Simulation summary

Formula	Symmetry	System	Theory	Remark	Result
Ga2 In1 P2 Sb1	Cm	-	vdW-DF	-	reciprocal of the direction-averaged inverse hole effective mass 0.103 m_e
Ca1 Ge1 Sr1	F$\bar{4}$3m	-	PBEsol+D3(BJ)	-	reciprocal of the direction-averaged inverse hole effective mass 0.572 m_e
Ga4 Ge1 Si1 Te2	I$\bar{4}$	-	vdW-DF-C09	-	reciprocal of the direction-averaged inverse hole effective mass 0.077 m_e; ΔE$_{mix}$ vs. I$\bar{4}$2d Ga$_{2}$GeTe and I$\bar{4}$2d Ga$_{2}$SiTe 0.469 meV/atom
PbSnSTe	P21/m	-	DFT-r2SCAN	-	reciprocal of the direction-averaged inverse hole effective mass 0.125 m_e
BaSr2CaSb2O	I4mm	-	DFT-r2SCAN	-	reciprocal of the direction-averaged inverse hole effective mass 0.312 m_e
Ge2 S6 Si1 Sn1 Te2	P1	-	SCAN+rVV10	-	reciprocal of the direction-averaged inverse hole effective mass 1.051 m_e
Zr3Pd4Sb2As2	I-42m	-	DFT-PBEsol	-	reciprocal of the direction-averaged inverse hole effective mass 0.504 m_e
Ag6 Cs1 Rb1 Te4	C2/m	-	DFT-PBEsol	-	reciprocal of the direction-averaged inverse hole effective mass 0.464 m_e; G$_{Hill}$ 7.26 GPa; Hill-averaged Young's modulus 18.16 GPa; maximum zone-centre vibrational frequency of the computational cell 230.2 cm-1; ΔE$_{mix}$ vs. P$\bar{3}$m1 RbAg$_{3}$Te$_{2}$ and P$\bar{3}$m1 CsAg$_{3}$Te$_{2}$ 1.020 meV/atom; Poisson's ratio (Voigt–Reuss–Hill average) 0.251
BaCuBiSe3	P21/m	-	DFT-r2SCAN	doubtful	reciprocal of the direction-averaged inverse hole effective mass 1.381 m_e
InGaSe3	C2/m	sheet, 2 layers	DFT-r2SCAN	doubtful	reciprocal of the direction-averaged inverse hole effective mass 1.756 m_e
S3 Se1 Sn2	Cm	two-dimensional structure, 2-layer	DFT-r2SCAN	-	reciprocal of the direction-averaged inverse hole effective mass 0.470 m_e
Sn2PtS6	C2/m	-	rev-vdW-DF2	-	reciprocal of the direction-averaged inverse hole effective mass 0.537 m_e